According to r²SCAN, Sn<sub>2</sub>Ni<sub>3</sub>Co (#164) (-3.6% biaxial strain in the (0001) plane) has a density of states within about 0.2 eV of the Fermi level of 0.628 states/eV per atom, an energy relative to the unstrained cell of 47.25 meV/atom and a mean in-plane stress, positive in tension of -15.81 GPa.